HSE06 on r²SCAN geometries predicts that an O atom (bonded to 3 In; 3.80 Å from the defect) at an O vacancy (charge +2; the missing O was bonded to 3 In; nearest metals In at 2.3 Å, In at 2.4 Å, In at 3.3 Å, In at 3.4 Å and In at 4.0 Å) in a-In2O3 (remark: such values missed their lab check; a learned potential made the glass; includes a lasting rearrangement of the glass) has a quadrupole coupling C_Q of ¹⁷O of 4.04 MHz.
HSE06 on r²SCAN geometries predicts that an O atom (bonded to 1 In, 1 Ga and 1 Zn; 3.00 Å from the defect) at interstitial H (charge -1; as H on metal; nearest metals Ga at 1.6 Å, Zn at 1.8 Å, Ga at 2.9 Å, Ga at 3.2 Å and In at 3.4 Å) in amorphous indium gallium zinc oxide with an atomic ratio of In:Ga:Zn = 3:2:1 (remark: such values missed their lab check; a learned potential made the glass; usually not the lowest form at this charge) has a quadrupole coupling C_Q of ¹⁷O of 5.67 MHz.
PBE0-D3(BJ)/SMD//B3LYP-D4 gives the Si-C bond of SiF3-C2H5 cleaved by water in aqueous solution (a cluster model of an as-made or plasma-treated low-k film) (associative reaction in pure water with 3 more waters included explicitly) (remark: this method missed its lab check; the change with temperature is unreliable) a log10 of the Eyring rate per bond in s⁻¹ (80 °C, in pure water) of -9.8 and a log10 of the Eyring rate per bond in s⁻¹ (160 °C, in pure water) of -7.1.
HSE06 on r²SCAN geometries gives an O atom (bonded to 2 Ga and 1 Zn; 2.87 Å from the defect) at an O vacancy holding one H (charge +1; as H on metal; the missing O was bonded to 1 Ga and 3 Zn; nearest metals Zn at 1.7 Å, Zn at 2.1 Å, Ga at 2.7 Å, Zn at 2.7 Å and Ga at 3.5 Å) in amorphous In-Ga-Zn oxide (In:Ga:Zn = 1:3:6) (remark: such values missed their lab check; a learned potential made the glass) a quadrupole coupling C_Q of ¹⁷O of 5.34 MHz.
RPBE//r²SCAN+rVV10 gives the reaction I(g) → I(surface) on niobium (110) surface, bare before adsorption, with 6.5 × 10¹⁴ I atoms/cm² adsorbed (0.92 nm² surface cell) (remark: r2SCAN+rVV10 missed its lab check) a mean reaction energy (from zero up to this coverage) of -3.07 eV.
rev-vdW-DF2 predicts that an ordered monolayer of the thiol C4H10S (R-SH → RS* + ½ H2, R = butyl) on unfunctionalized ZrN(100) (packing density 4.77 molecules/nm², 1 per supercell) (remark: this kind of calculation missed its lab check; such tilts were far too large) has a tilt of the tails from the surface normal of 29 degrees.
LAK on r²SCAN geometries predicts that a Zn atom (bonded to 4 O; 3.59 Å from the defect) at an O vacancy (charge +2; the missing O was bonded to 2 Ga and 2 Zn; nearest metals Ga at 1.9 Å, Zn at 2.4 Å, Ga at 2.4 Å, Zn at 2.5 Å and Zn at 3.6 Å) in amorphous indium gallium zinc oxide with an atomic ratio of In:Ga:Zn = 2:1:3 (remark: such values missed their lab check; a learned potential made the glass; includes a lasting rearrangement of the glass) has a quadrupole coupling C_Q of ⁶⁷Zn of 18.3 MHz.
r²SCAN on HSE06 geometries gives a rhenium atom occupying a hafnium lattice site in monoclinic HfO2 (P21/c, monoclinic) (charge +2, spin 1/2, about C1 symmetry, nucleus: Hf with 7 O at 2.03 to 2.24 Å, 3.43 Å from the atom with the most spin) (remark: hardly checked against measurements for such a metal; the isotropic part lacks core polarization) an isotropic ¹⁷⁷Hf hyperfine coupling a of 25.0 MHz and an axial ¹⁷⁷Hf hyperfine coupling b (A∥ = a + 2b) of 1.60 MHz.